{"formula": "BaY2O2", "sg": "I4/mmm", "xc": "r2SCAN, with independent particles", "film's extinction coefficient k at 365 nm": 0.72, "film's refractive index n at 365 nm": 1.31}
{"formula": "SrAgGe2", "sg": "Cmcm", "xc": "r2SCAN, with independent particles", "film's extinction coefficient k at 365 nm": 2.36, "film's refractive index n at 365 nm": 2.28}
{"formula": "ZnNiGe2O6", "sg": "C2/c", "xc": "r2SCAN+U with the gap of HSE06, with independent particles", "film's extinction coefficient k at 365 nm": 0.00, "film's refractive index n at 365 nm": 1.99}
{"formula": "V2NH", "sg": "R-3m", "xc": "r2SCAN, with independent particles", "film's extinction coefficient k at 365 nm": 3.79, "film's refractive index n at 365 nm": 2.48}